Calculated properties

Calculations on wurtzite GaN co-doped with Mg (16.7% of cation sites) and Hf (16.7% of cation sites) (σ = 0, Ga₃₂Mg₈Hf₈N₄₈ SQS (one configuration), lowest path found for P reversal of 48 f.u., no constraint on the path) with r2SCAN+rVV10 (remark: not checked against measurements) yield a transition-state energy for polarization switching, relative to the initial polar state of 88.6 meV per formula unit.

With r2SCAN meta-GGA, we obtain for a Cu–B defect pair (Cuᵢ–B_Si) in α-quartz silicon(IV) oxide (charge 0, C1 symmetry, local vibrational mode: the 3rd highest of 4, mostly of atoms other than the defect's B, in a phonon gap) a fractional contribution to the kinetic energy of the mode from one oxygen atom located 1.54 Å from the defect boron of 0.34, a fractional contribution to the kinetic energy of the mode from one oxygen atom located 1.51 Å from the defect boron of 0.21, a normalized kinetic energy distribution (KED) weight of the Si atom contributing most to the mode out of 3 nearby of 0.18, a fraction of the mode's kinetic energy on a nearby Si atom (2nd largest contribution among 3 such atoms) of 0.09, a proportion of the vibrational mode's kinetic energy localised on the boron of the defect of 0.06 and a fractional contribution of a nearby silicon atom to the kinetic energy of the mode (3rd highest of 3 such contributions) of 0.03.

Calculations on Zn on the Ru site at the Σ3 (112)[11̄0] symmetric tilt grain boundary of CsCl-type RuAl (solute coverage 1.15 atoms/nm²) with RPBE (remark: not checked against measurements) yield a segregation energy from the same sort of site in bulk RuAl (negative if bound) at the most stable site of -0.34 eV.

Calculations on AlI* → Al* + I* on Al-terminated Al₃Ti(110) with RPBE//rev-vdW-DF2 (remark: this method puts whole depositions too far uphill) yield a reaction energy with each species adsorbed separately of 0.20 eV.

Calculations on a C atom (bonded to 3 H and C; one of 2 alike) of intact adsorbed acetone on uncovered (111) face of iridium (at a coverage of 0.98/nm²) with r2SCAN on r2SCAN+rVV10 geometries yield a ground-state Bader charge of C of -0.07 e, a net Bader charge of the core-ionized carbon atom, core-hole charge included of -1.14 e, a Bader electrons gained by the adsorbate upon core-hole creation (overestimates the charge transfer) of 0.49 and a max–min spread in initial-state C 1s chemical shifts among like atoms of 0.19 eV.

With HSE06 hybrid DFT, we obtain for Cu on Hf's site in HfZrO4 (Pc) (polar orthorhombic phase, Hf and Zr in alternate (001) planes, charge +2, spin 3/2, about C1 symmetry, nucleus: Zr with 7 O at 2.02 to 2.27 Å, 4.8 Å from the atom with the most spin) (remark: a lower, rearranged state exists) a ∫(ρ↑ − ρ↓) dV over the atom's Voronoi cell of -0.017 electrons, a local s-channel spin population (PAW-sphere projection) of -0.003 electrons, a l = 1 component of the spin population in the atom's PAW sphere of -0.001 electrons and a d contribution to the site's PAW-sphere spin magnetisation of -0.013 electrons.

With HSE06 on r2SCAN geometries, we obtain for a periodically ordered alloy containing 1 Ga_Si per 16 Si lattice sites in Si (elemental silicon) (No. 227) (charge-neutral Si₁₅Ga cell with F4̄3m symmetry, under [111] uniaxial tensile stress, remaining stresses zero) (remark: on a coarse k-mesh that may miss the band edges) an E_LUMO − E_HOMO at the r²SCAN σ_max (0 in case of carrier doping by the impurity) of 0.00 eV.

With RPBE//r2SCAN+rVV10, we obtain for the etch reaction AgCl(s) + CF3COOH(g) → Ag(CF3COO)(g) + HCl(g) of AgCl (bulk) (Fm-3m) (remark: only r2SCAN+rVV10 has a lab check's verdict) an overall reaction energy, normalized per atom removed of 1.55 eV.

Calculations on one Cl atom replacing one O atom in a-InGaZnO₄ cooled at a rate of 270 K ps⁻¹ (O site originally coordinated by Ga (1.84 Å), two Zn (2.05 and 2.18 Å) and In (2.14 Å)) with HSE06 (relaxed in HSE06) (remark: a learned potential made the glass; not checked against measurements; one site in one model) yield an energy of reaction of ½Cl₂ with the oxygen vacancy of charge 0 to give a filled site of charge +1 (Fermi level at the bottom of the conduction band, negative if energetically favourable) of -1.29 eV and an energy of reaction of ½Cl₂ with the oxygen vacancy of charge +2 to give a filled site of charge +1 (Fermi level at the bottom of the conduction band, negative if energetically favourable) of -2.53 eV.

Calculations on a bilayer of α-In2Se3 (fourfold side up) on α-In2Se3 (fourfold side down) in AbBcA AcBbA stacking (under a vertical pressure of 8 GPa, sites lettered from the bottom, anions in capitals) with HSE06-D3(BJ) on r2SCAN+rVV10 geometries (remark: not checked against measurements; a layer's own planes slip at some shifts, so it may keep its form only by symmetry; the stacking is a saddle in r2SCAN+rVV10 once the layers' own planes may shear; sensitive to the layer spacing, which this method didn't relax) yield an energy (enthalpy) relative to AbBcA BaCcB stacking of 744.95 meV per unit cell.

Calculations on an O atom (bonded to 2 In, 1 Ga and 1 Zn; 3.97 Å from the defect) at an O vacancy (charge 0; the missing O was bonded to 1 In and 2 Ga; nearest metals Ga at 1.6 Å, In at 1.7 Å, Ga at 2.4 Å, Zn at 2.6 Å and In at 3.4 Å) in amorphous In-Ga-Zn oxide (In:Ga:Zn = 3:1:1) with r2SCAN meta-GGA (remark: such values missed their lab check; a learned potential made the glass; the sign means little, as η is near 1) yield a C_Q(¹⁷O) of -3.31 MHz and an electric-field-gradient (EFG) asymmetry η of 0.94.

Calculations on the reaction N2H4(g) → NH2* + NH2* (dissociative adsorption; NH2 goes to the Ga atom and NH2 to the N atom) at two top atoms that surface each other across a trough (bare Ga and bare N) on GaN(101̄0) clean surface (in-plane supercell area 1.32 nm²) with HSE06-D3(BJ)//r2SCAN+rVV10 (remark: not checked against measurements) yield an adsorption energy before reaction, E(adsorbed) − E(separated) of -2.11 eV and an energy of the product relative to the separated reactants of -1.59 eV.

Calculations on hydrogen trapped by the vanadium vacancy in hexagonal V₂AlC (vanadium aluminium carbide) (No. 194) (H adjacent to 3 V, after one Al hops from its regular site into the V vacancy) with r2SCAN meta-GGA yield a H vibrational energy ħω (lowest of three modes, frozen host lattice) of 129 meV, a H vibrational energy ħω (middle of three modes, frozen host lattice) of 133 meV and an energy of the highest of the three local vibrational modes of H in a frozen host lattice of 138 meV.

Calculations on dicarbonyl(cyclopentadienyl)(ethyl)ruthenium adsorbed on TiN(111) with θ(O) = 1 at the next N sites and θ(H) = 1/3 on top of the O (in-plane cell area 0.93 nm²) with transition-state theory on r2SCAN+rVV10 (remark: not checked against measurements) yield an Arrhenius Ea for molecular desorption at 250 °C of 0.85 eV, a log10 A (s⁻¹), molecular desorption, 250 °C of 18.2, a lg(k_des/s⁻¹), molecular desorption, T = 150 °C of 8.1, a lg(k_des/s⁻¹), molecular desorption, T = 250 °C of 10.1, a lg(k_des/s⁻¹), molecular desorption, T = 350 °C of 11.4 and a lg(k_des/s⁻¹), molecular desorption, T = 450 °C of 12.3.

Calculations on the etch step *ZrF4 + HCl(g) → *ZrF4-Cl + H (on 1 O) (HCl splitting its H-Cl bond) on fluorinated monoclinic ZrO2(-111), with 18.0 F per nm² (at a site with one Zr that starts bonded to O at 1.97, O at 1.99, O at 2.24, F at 2.02, F at 2.07, F at 2.16 and F at 2.36 Å, 1.33 nm² cell) with r2SCAN+rVV10 (remark: the product is barely a minimum; the surface is metastable, as it has a lower form) yield a ZPE(product) − ZPE(separated reactants) of 0.16 eV.

With ωB97M-V//ωB97X-D3(BJ), we obtain for the gas-phase dissociative electron attachment e⁻ + WCp(CO)2 → W(CO)2 + Cp⁻ (remark: not checked against measurements; a ground state's spin is unsure) a thermochemical reaction threshold ΔE(0 K) of 3.27 eV.

Calculations on the (100) face of cubic TaN carrying 15.6 adsorbed chlorine atoms per nm², with no adsorbates beforehand (0.77 nm² slab cell) with r2SCAN+rVV10 (remark: a rebuilt layer, which a real surface needn't reach; from a provisional projection; r2SCAN+rVV10's magnetism here may be an artefact; the slab may be too thin; the starting surface has a lower form) yield an ICOHP_avg(Cl–Ta) for introduced Cl bound to 2 Ta (the highest of them more than 0.6 Å above that Cl) of -3.57 eV and an average Cl-Ta bond order (ICOBI) for added Cl bonded to 2 Ta (at least one of them more than 0.6 Å above the Cl) of 0.47.

Calculations on the gas-phase ion-pair formation e⁻ + Ru(dmbd)(CO)2 → Ru(dmbd)(CO)⁻ + CO⁺ + e⁻ (dmbd: 2,3-dimethylbutadiene) with ωB97M-V//ωB97X-D3(BJ) (remark: not checked against measurements) yield a thermochemical reaction threshold ΔE(0 K) of 15.27 eV.

With a mean-field microkinetic model on r2SCAN+rVV10//rev-vdW-DF2 (worse than guessing on published processes), we obtain for an AB-type thermal ALD process (A = Rh(C2H4)2Cp, B = SiH₃Cl) for RhSi on Si-terminated RhSi(011) in the MnP structure (lattice constants b < a < c) (doses: 10 Pa for 2 s then 100 Pa for 10 s, with 5 s purges) (remark: this model missed its lab check; the model has no sink for the precursor's carbon, so any that stays limits growth; some by-products' volatility is assumed; no growth of RhSi, with solid SiC favoured; that may be false, as this functional puts deposition too far uphill; not yet steady) a net Rh atom uptake per ALD cycle at 100 °C of 0.00 atoms/nm² and a net Si atom uptake per ALD cycle at 100 °C of 0.00 atoms/nm².

With ωB97M-V/SMD//B3LYP-D4, we obtain for F⁻ attack on a Si(OH)F₂-OSiH₃ cluster representing SiO₂ with Si–O bond rupture in aqueous medium (explicit solvation by 6 further H2O, 1 mol dm⁻³ etchant, by an associative mechanism) (remark: this method missed its lab check) a free energy of TS5 (Si-O bond breaking) at 25 °C with respect to the separated reactants of 19.4 kJ mol⁻¹ and a ΔGPC relative to isolated reactants (T = 25 °C) of -15.1 kJ mol⁻¹.

With DFT-LDA, we obtain for Sr/Ta co-substituted anatase TiO₂ with 1 Sr and 2 Ta on the Ti sublattice per 8 f.u. (lowest-energy config. found, stress σ = 0, s.g. P1, ideal anatase axes a ≤ b) (remark: not checked against measurements; the cell is polar, so this may be a frozen ferroelectric's response; includes local shifts around the defects) an ionic polarization calculated from formal charges of 11.1 μC cm⁻².

With r2SCAN-D4/SMD//B3LYP-D4 with 12 explicit outer waters, we obtain for the aqueous equilibrium [WO2(OH)2(H2O)2] + C6H5NO2 ⇌ [WO2(C6H4NO2)(OH)(H2O)] + 2 H2O (ligand, in any protonation state: picolinate) (remark: not checked against measurements, and ωB97M-V/SMD's mean absolute error on binding constants is 1.8 log units) a log Keq at 25 °C of -0.8.

Calculations on Brᵢ migration in alpha-aluminium oxide (No. 167) (path: the lowest for long-range travel, charge -1) with r2SCAN meta-GGA (remark: not checked against measurements) yield a lowest principal value of the elastic dipole difference, saddle point minus orientation-averaged ground state (positive = expansive) of -10.0 eV, a middle principal value of the elastic dipole difference between the transition state and the orientational average of the ground state, positive for expansion of -3.7 eV and a largest eigenvalue of ΔPij = Pij(saddle) − ⟨Pij(ground state)⟩ averaged over orientations (positive for lattice expansion) of 1.8 eV.

Calculations on the gas-phase dissociative electron attachment e⁻ + ZnMe(NMe2) → ZnMe⁻ + NMe2 with B2GP-PLYP-D3(BJ)//ωB97X-D3(BJ) (remark: not checked against measurements) yield a thermochemical reaction threshold ΔE(0 K) of 2.21 eV.